DFT results

Formula; Space group; System; Functional; Result
V2ZrHfSi4; No. 47; -; DFT-PBEsol; "density 6.728 g/cm3; average nearest-neighbor distance ⟨dNN⟩ 2.538 Å; a-axis length 3.629 Å; unit-cell edge length b 4.427 Å; c lattice constant 7.436 Å; average of the 12 shortest interatomic distances from the V site 2.707 Å"
WZrO5; No. 1; -; DFT-PBE; effective mass of electrons 1.90 m0
Al6Sb5As; No. 6; -1.5% [100] uniaxial strain; DFT-r2SCAN; effective mass of electrons 0.21 m0
Cr2NbHf2C5; No. 160; FM ordering; DFT-PBE; formation energy per atom -0.43 eV per atom
W2MoSi6; C222; -; DFT-HSE06; computed bandgap 0.37 eV
Hf3ZrS3Se5; P3m1; +1.2% biaxial strain in the (0001) plane; HSE06@PBE; computed smallest direct gap 2.121 eV
B1 AgCl; -; +1.6% axial strain along [001] at fixed cross-section; MACE-MPA-0 (machine-learned potential); "total energy per atom referenced to zero strain 0.772 meV/atom; σ (uniaxial, tension positive) 0.664 GPa"
Zn4Ni3CdO8; No. 156; -; PBE+U; volume 12.8 Å³ per atom